{"formula": "orthorhombic PbCrO₄", "expt.": "density = 6.21 g/cm³ (orthorhombic)", "xc": "r2SCAN meta-GGA", "density [g/cm³]": 6.09}
{"formula": "Hf2Co21B6", "sg": "Fm-3m", "xc": "r2SCAN meta-GGA", "density [g/cm³]": 9.45}
{"formula": "Ba1 H4 N2", "sg": "I4₁/amd", "expt.": "Ba1 H4 N2 (Cc): density = 3.38 g/cm³ (pycnometry)", "xc": "r2SCAN meta-GGA", "density [g/cm³]": 2.78}
{"formula": "La2Pd3CuGa4", "sg": "P-4m2", "xc": "r2SCAN meta-GGA", "density [g/cm³]": 8.06}
{"formula": "filled skutterudite SrFe₄P₁₂", "xc": "r2SCAN meta-GGA", "density [g/cm³]": 4.74}
{"formula": "C2H6CdCl2N10", "sg": "P21/c", "xc": "r²SCAN+rVV10", "density [g/cm³]": 2.47}
{"formula": "La2 Ni1 O6 Ti1", "sg": "R3̄", "xc": "r²SCAN+U", "density [g/cm³]": 6.59}
{"formula": "C₆H₄Cl₃CsN₂O₃", "sg": "P2₁/m", "xc": "r²SCAN+rVV10", "density [g/cm³]": 2.47}
{"formula": "Fe8 Ir1", "sg": "I4/mmm", "xc": "r2SCAN meta-GGA", "density [g/cm³]": 9.67}
{"formula": "C6H3F3", "sg": "C2/c", "xc": "r²SCAN+rVV10", "density [g/cm³]": 1.74}
{"formula": "S4 Sc6 Si1", "sg": "Cmcm", "xc": "r2SCAN meta-GGA", "density [g/cm³]": 3.45}
{"formula": "La5In3S", "sg": "P-1", "xc": "r2SCAN meta-GGA", "density [g/cm³]": 6.32}
{"formula": "V6GaSb", "sg": "Pm-3", "xc": "r2SCAN meta-GGA", "density [g/cm³]": 7.26}
{"formula": "As3 Fe2 Sb1", "sg": "Pm", "xc": "r2SCAN meta-GGA", "density [g/cm³]": 7.38}
{"formula": "Al2 Cu1 La1 Ni1", "sg": "P4/nmm", "xc": "r2SCAN meta-GGA", "density [g/cm³]": 5.76}
{"formula": "Ti5Mn4Au", "sg": "P4/mmm", "xc": "r2SCAN meta-GGA", "density [g/cm³]": 7.65}
{"formula": "YPdPt4", "sg": "P-6m2", "xc": "r2SCAN meta-GGA", "density [g/cm³]": 15}
{"formula": "As2 Ba1 Ir1", "sg": "Cmcm", "xc": "r2SCAN meta-GGA", "density [g/cm³]": 8.66}
{"formula": "Cl1 F6 K3 Re1", "sg": "P4/mbm", "xc": "r2SCAN meta-GGA", "density [g/cm³]": 3.75}
{"formula": "Ba1 Ca1 O3 Zn1", "sg": "Cmcm", "xc": "r2SCAN meta-GGA", "remark": "elastically unstable", "density [g/cm³]": 5.11}
{"formula": "CePt2", "sg": "Fd-3m", "xc": "r2SCAN meta-GGA", "density [g/cm³]": 15.1}
{"formula": "C1 Mn2 P1 Zr1", "sg": "Cmcm", "xc": "r2SCAN meta-GGA", "density [g/cm³]": 6.42}
{"formula": "Ca4 N1 Sn2", "sg": "I4₁/amd", "xc": "r2SCAN meta-GGA", "density [g/cm³]": 3.98}
{"formula": "O1 Y4", "sg": "C2/c", "xc": "r²SCAN+rVV10", "density [g/cm³]": 4.28}